We ran HSE06 on PbCaZnS3 in Cmcm and found that its onset of strong absorption (10 per μm) is 3.564 eV, its reflectance at 589 nm is 21.19 %, its refractive index at 589 nm is 2.706, its extinction coefficient at 589 nm is 0.000, its refractive index at 193 nm is 1.718 and its extinction coefficient at 193 nm is 2.248. We ran MS0 on Pb1 Se2 Sn1 in P4/nmm (remark: doubtful: it includes the strain energy of another functional's geometry) and found that its formation energy is -0.42 eV per atom. We ran PBEsol on Mo1 N2 Ta1 in P-3m1 and found that its density of states within about 0.2 eV of the Fermi level is 0.383 states/eV per atom and its mean Fermi velocity is 6.279 10⁵ m/s. We ran PBEsol on substitutional fluorine on the oxygen site (F_O) (next to 1 Zn) in Co1 O2 Se2 Sr2 Zn1 in Cm (1/8 substitution) and found that its substitution energy is -0.69 eV. When Ge2 Ni3 in Pmma is calculated with HSEsol, the density of states within about 0.2 eV of the Fermi level is 0.369 states/eV per atom. When the (100) surface of PtPd4Cu4 in I4/mmm (8.0 Å film) is calculated with r2SCAN, the mean distance to the nearest neighbour is 2.566 Å, the distance between the film's outermost nuclei is 6.750 Å and the shortest distance between two atoms is 2.528 Å. When a (11-20) slab of Co1 La6 Rh1 in R-3 (thickness t = 10.1 Å) is calculated with HSE06 (remark: doubtful: it includes the strain energy of another functional's geometry), the surface energy is 0.81 J/m². When Pb3SnO6 in R-3 is calculated with HSEsol, the calculated band gap is 1.69 eV. We ran MACE-MPA-0 (machine-learned potential) on Ag1 Sb3 Te4 in I4/mmm and found that its shear modulus (Hill average) is 17.57 GPa, its Young's modulus (Hill average) is 46.31 GPa, its elastic constant C11 is 99.24 GPa, its elastic constant C12 is 19.69 GPa, its elastic constant C13 is 13.91 GPa and its elastic constant C33 is 89.61 GPa. We ran PBEsol on Bi1 C1 Ca1 La2 in P4/mmm and found that its density of states within about 0.4 eV of the Fermi level is 0.557 states/eV per atom. When In5 P4 Sb1 in Cm is calculated with SevenNet-0 (machine-learned potential), the lowest optical phonon at the zone centre (negative if imaginary) is 47.74 cm⁻¹. We ran HSE06 on a (001) slab of Al12 V1 in Im-3 (thickness t = 7.5 Å) and found that its work function is 4.20 eV. We ran r²SCAN+SOC on a (110) slab of MnP-type PtGe in Pnma (thickness t = 7.8 Å) (remark: doubtful: it includes the strain energy of another functional's geometry) and found that its surface energy is 1.30 J/m². When the (100) surface of Ba2SbSnP in P21/m (7.4 Å film) is calculated with PBEsol, the surface energy is 0.28 J/m². When In4 Mg7 Sn1 in P-3m1 is calculated with r2SCAN, the lattice constant a is 3.344 Å and the lattice constant c is 28.99 Å. We ran PBEsol on VCo2Ni in R-3m and found that its magnetic moment is 0.15 μB per atom. When Mg substituting for Nb in rhombohedral KNbO3 in R3m (25% Mg) is calculated with r2SCAN, the calculated widest gap near the Fermi level is 2.405 eV and the calculated gap between filled and empty levels is 0.454 eV. We ran HSE06 on N substituting for O (site 1 of 2) in ScGe2TaO8 in I-4m2 (1 in 32) and found that its lattice constant a is 6.582 Å, its lattice constant c is 6.203 Å, its mean distance from the doped site to its nearest neighbour is 1.798 Å and its change in volume per atom is 0.526 %. We ran r²SCAN+D3(BJ) on a (001) slab of Ca2 Sr1 Te3 in Immm (thickness t = 13.6 Å) and found that its surface energy is 0.84 J/m². We ran LDA on a (10-10) slab of Co3 Fe1 Ni8 in P-31m (thickness t = 7.4 Å) and found that its calculated band gap is 0.00 eV. When InAlGa2P2Sb2 in P1 is calculated with PBEsol, the hole mass (harmonic mean over directions) is 0.150 m_e, the shear modulus (Hill average) is 34.92 GPa, the Young's modulus (Hill average) is 88.47 GPa, the highest zone-centre vibration of the computed cell is 407.7 cm⁻¹, the energy of mixing from InGa3P2Sb2 and InAl3P2Sb2 in the C2 structure is 1.003 meV/atom and the Poisson's ratio (Hill average) is 0.267. We ran HSE06 on neutral cadmium on the tellurium site (Cd_Te) (site 1 of 2) in Cd4 Se3 Te1 in P3m1 (48 atoms/cell) (remark: doubtful: the moment doesn't fit the electron count, so bands are partly filled on this k-mesh) and found that its calculated widest gap near the Fermi level is 0.620 eV, its calculated gap between filled and empty levels is 0.000 eV, its net spin moment of the cell is 1.5 μB and its largest spin moment on one atom is 0.143 μB. We ran HSE06 on a (010) slab of Al6 Co5 Fe1 in Cmmm (thickness t = 6.0 Å) and found that its calculated band gap is 0.00 eV. We ran TM on YUO4 in I41/amd (remark: doubtful) and found that its density of states within about 0.4 eV of the Fermi level is 0.584 states/eV per atom and its spin polarisation near the Fermi level is 86.96 %. When HfMnIrRh in F-43m is calculated with r²SCAN-L (remark: doubtful: it includes the strain energy of another functional's geometry), the formation energy is -0.73 eV per atom. When Ag1 Ga4 Y2 Zn3 in P-4m2 is calculated with HSE06, the density of states within about 0.4 eV of the Fermi level is 0.303 states/eV per atom. When substitutional nitrogen on the phosphorus site (N_P) in NaCl-type InP (1/16 substitution) is calculated with r2SCAN, the lattice constant a is 5.473 Å, the mean distance from the doped site to its 6 nearest neighbours is 2.605 Å and the change in volume per atom is -1.049 %. We ran HSE06 on the neutral calcium vacancy (V_Ca) in Ca3 Ge1 N3 in R-3 (28 atoms/cell) and found that its mean outward shift of the defect site's first shell of neighbours is 0.204 Å and its largest shift of a host atom is 0.551 Å. We ran TASK on Hg1 S1 Se2 Zn2 in I-4m2 and found that its hole mass (harmonic mean over directions) is 0.313 m_e. We ran r2SCAN on a neutral Si vacancy in TcSi in P213 (32-atom cell, Tc-rich) and found that its formation energy is 2.19 eV. We ran GLLB-SC on Cl1 H1 S1 Zr1 in R3m and found that its electron effective mass is 1.06 electron masses. We ran r2SCAN on the neutral hafnium vacancy (V_Hf) (15-fold site) in Hf3 In1 N1 in Cmcm (30 atoms/cell) and found that its density of states within about 0.4 eV of the Fermi level is 0.504 states/eV per atom.